Q: What does DFT-HSE06 give for a defect pair of Zn-site Li and Zn-site Li (Li_{Zn}–Li_{Zn}) in InGaZnO4 (space group P2/m) (Ga and Zn ordered in rows, charge -1, spin 1/2, about Cs symmetry, nucleus: Zn with 4 O at 1.96 to 2.03 Å, 4.11 Å from the atom with the most spin, mean of 2 alike) (remark: the isotropic part lacks core polarization)?
A: The ⁶⁷Zn Fermi contact parameter a is -1.13 MHz and the axial hyperfine parameter b(⁶⁷Zn) (where A∥ = a + 2b) is 0.19 MHz.

Q: What does r2SCAN on HSE06 geometries give for Zn-site Cr (Cr_{Zn}) in B4 ZnO (charge +1, spin 3/2, about Cs symmetry, nucleus: Zn with 4 O at 1.96 to 2.04 Å, 3.28 Å from the atom with the most spin, mean of 3 alike) (remark: the isotropic part lacks core polarization)?
A: The ⁶⁷Zn Fermi contact parameter a is 3.39 MHz and the axial hyperfine parameter b(⁶⁷Zn) (where A∥ = a + 2b) is 0.19 MHz.

Q: What does DD-PBE0 on HSE06 geometries give for Zn on Ga's site next to Zn on Ga's site in wurtzite GaN (space group P63mc) (charge 0, spin 1, about Cs symmetry, nucleus: Zn with 4 N at 1.99 to 2.06 Å, part of the defect, 2.06 Å from the atom with the most spin, mean of 2 alike) (remark: probably depends on the cell's size; the isotropic part lacks core polarization)?
A: The ⁶⁷Zn Fermi contact parameter a is -25.5 MHz and the axial hyperfine parameter b(⁶⁷Zn) (where A∥ = a + 2b) is 2.74 MHz.

Q: What does PBEsol on HSE06 geometries give for a defect pair of Sn-site Zn and Sn-site Nb (Zn_{Sn}–Nb_{Sn}) in rutile SnO2 (space group P42/mnm) (charge 0, spin 1/2, about Cs symmetry, nucleus: Zn with 5 O at 2.00 to 2.27 Å, part of the defect, 2.27 Å from the atom with the most spin) (remark: the isotropic part lacks core polarization)?
A: The ⁶⁷Zn Fermi contact parameter a is -7.08 MHz and the axial hyperfine parameter b(⁶⁷Zn) (where A∥ = a + 2b) is -0.10 MHz.

Task: estimate the DFT-HSE06 result for Zn on Al's site next to Zn on Al's site in α-Al2O3 (space group R-3c) (charge +1, spin 3/2, about C1 symmetry, nucleus: Zn with 6 O at 1.92 to 2.14 Å, part of the defect, 2.05 Å from the atom with the most spin) (remark: the ground state is unsure; the isotropic part lacks core polarization).
Answer: ⁶⁷Zn Fermi contact parameter a -37.3 MHz and axial hyperfine parameter b(⁶⁷Zn) (where A∥ = a + 2b) 2.36 MHz

Task: estimate the DD-PBE0 on HSE06 geometries result for a defect pair of Ga-site Zn and a Ga-on-As antisite (Zn_{Ga}–Ga_{As}) in cubic GaAs (charge 0, spin 1/2, about Cs symmetry, nucleus: Zn with 3 As at 2.39 to 2.40 Å, part of the defect, 3.13 Å from the atom with the most spin) (remark: probably depends on the cell's size; the isotropic part lacks core polarization).
Answer: ⁶⁷Zn Fermi contact parameter a -2.46 MHz and axial hyperfine parameter b(⁶⁷Zn) (where A∥ = a + 2b) -0.33 MHz

Task: estimate the PBEsol on HSE06 geometries result for a defect pair of Ga-site Zn and Ga-site Fe (Zn_{Ga}–Fe_{Ga}) in beta-Ga2O3 (space group C2/m) (charge -1, spin 5/2, on the Ga site with 4 O at a mean 1.84 Å and the Ga site with 6 O at a mean 2.00 Å, about C1 symmetry, nucleus: Zn with 4 O at 1.92 to 1.96 Å, part of the defect, 3.27 Å from the atom with the most spin) (remark: the isotropic part lacks core polarization).
Answer: ⁶⁷Zn Fermi contact parameter a 1.81 MHz and axial hyperfine parameter b(⁶⁷Zn) (where A∥ = a + 2b) 0.42 MHz